DFT results

- trigonal CsFeAlH6 [P312, #149]: the Bethe-Salpeter equation (on r2SCAN's bands) binding energy of the lowest singlet exciton by the Bethe-Salpeter equation 1.060 eV, height of the first bright exciton above the lowest singlet 673 meV, separation of the lowest singlet from the first that isn't dark 0.000 meV, total oscillator strength of the first bright exciton 0.43 per nm³, best-polarised oscillator strength of the first bright exciton 0.6 per nm³, height of the lowest singlet exciton above the lowest triplet 334.9 meV